Simulation summary

crystal; system; theory; remark; common logarithm of the transition-state theory (TST) rate per bond per second in 1 molar etchant at 80 °C
aqueous cleavage of the Si-Si bond of SiF-Si across the dimer of a nine-atom cage cut from Si(100) and capped with H (a cluster model of silicon) by HF; 3 further explicit waters, etchant at 1 mol/L, associative path; LC-ωPBE-D3(BJ)/SMD//B3LYP-D4; "this method missed its lab check; the change with temperature is unreliable"; -1.6
cleavage of the Si–Si bond in the Si cluster model Si(SiH3)2(OH)-SiH3 by aqueous F⁻; 1 further explicit water, etchant at 1 mol/L, associative path; DLPNO-CCSD(T)/CBS//B3LYP-D4 plus ωB97M-V/SMD solvation; "this method missed its lab check; the change with temperature is unreliable; B3LYP-D4 and ωB97M-V disagree, so the saddle may be misplaced; with so few waters the separated reactants lie too high, so the etchant seems too reactive"; 6.9